Computed values

amorphous Ga2O3, Ga atom (neighbours O at 1.95, 2.01, 2.01, 2.02 and 2.34 Å; H at 1.54 Å; nearest metal Ga at 2.94 Å; 1.54 Å from the defect) at an O vacancy holding one H (charge -1; as H on metal; the missing O was bonded to 3 Ga; nearest metals Ga at 1.7 Å, Ga at 1.7 Å, Ga at 2.0 Å, Ga at 3.3 Å and Ga at 3.3 Å) by LAK ΔSCF on r2SCAN geometries (remark: not checked against measurements; a learned potential made the glass; metals trap two of the electrons; without the cell's charged background, about 0.2 eV higher per unit of positive charge) -> core-level Ga 2p binding-energy shift (relative to its element's mean in the defect-free film) -0.60 eV
4H-SiC, B-S pair (B_C–S_C), polytype 4H, defect charge +1, on two C sites with C–Si distances of 1.89 Å (×4) and 1.88–1.90 Å (×4), respectively by r2SCAN (remark: such values missed their lab check) -> initial-state C 1s binding-energy shift from the perfect crystal (mean over 2 atoms 3.5 Å from the defect's centre) 0.64 eV, initial-state C 1s binding-energy shift from the perfect crystal (mean over 4 atoms 4.1 Å from the defect's centre, the lower in value of 2 sorts there) 0.11 eV, initial-state C 1s binding-energy shift from the perfect crystal (mean over 2 atoms 4.1 Å from the defect's centre, the higher in value of 2 sorts there) 0.63 eV, initial-state C 1s binding-energy shift from the perfect crystal (one atom 4.5 Å from the defect's centre) 0.60 eV, initial-state C 1s binding-energy shift from the perfect crystal (one atom 4.7 Å from the defect's centre) 0.07 eV
Ru (space group P6_3/mmc), cobalt atoms randomly occupying ruthenium lattice sites, 12.0 defects per 100 lattice sites, initialized ferromagnetically by PBEsol -> shortest distance from Co to the nearest Co 2.54 Å, shortest distance from Co to the nearest Ru 2.53 Å, shortest distance from Ru to the nearest Ru 2.55 Å
bare Si(100), with buckled dimers (p(2×2)), one impact of a neutral 25 eV C atom, incident along the normal, aimed at a point 0.1 Å from the highest Si atom, on a line that passes 0.10 Å from Si at the top and 1.82 Å from Si 1.4 Å below the top, slab at 0 K, depths below the host's highest atom, negative above it by r2SCAN molecular dynamics (remark: one trajectory, not a mean) -> kinetic energy of the projectile (at 22.1 fs) 4.85 eV, kinetic energy of the projectile (at 29.5 fs) 4.35 eV